BiSb3Te6 in R3m, P on the Te site (site 4 of 6), with 16.7% phosphorus by LDA => theoretical occupied-unoccupied gap 0.000 eV
TiZrPbSrO6 in Pmm2 by B3LYP => theoretical energy gap 4.0 eV
rock-salt rubidium hydride, (110) slab, film thickness 12.6 Å by PBEsol => ionization energy 3.2 eV
zinc metastannate in C2/m, (001) slab, film thickness 11.8 Å by PBE => EA 6.4 eV
Zr2Hf4Se7S5, 2D sheet by RPBE (remark: doubtful: it includes the strain energy of another functional's geometry) => formation energy -1.4 eV atom⁻¹
Sn2S3Se in Ima2, Te on the Se site, 1 in every 4 substituted by PBEsol => theoretical maximum bandgap in the neighbourhood of the Fermi energy 0.370 eV, theoretical occupied-unoccupied gap 0.370 eV
zinc-blende gallium arsenide in F-43m, (110) slab, film thickness 12.2 Å by WC (remark: doubtful: it includes the strain energy of another functional's geometry) => E_surf 0.7 J/m²; vs measured: surface energy = 0.87 J/m² ((110) face, fracture energy, fracture experiments)
B2TaNbO8 in I-4m2 by optB86b-vdW (remark: doubtful: it includes the strain energy of another functional's geometry) => formation energy -2.9 eV atom⁻¹
CdMgGe2P4 in I-4 by PBE (remark: doubtful) => effective mass of electrons 0.17 m_e
Al3GaAs2P2 in Pm by SevenNet-0 (machine-learned potential) => formation energy -0.5 eV atom⁻¹
gallium aluminum nitride (Ga3AlN4) in P3m1, neutral Ga-on-Al antisite defect, calculated in a cell of 32 atoms by PBE => average displacement of first-nearest-neighbor atoms away from the defect site 0.050 Å, greatest distance moved by any host atom 0.060 Å
BiRuO3 in R3c, (11-20) surface, 8.7 Å film by PBE => density of electronic states g(E) within roughly 0.2 eV on either side of the Fermi level 0.705 states/eV per atom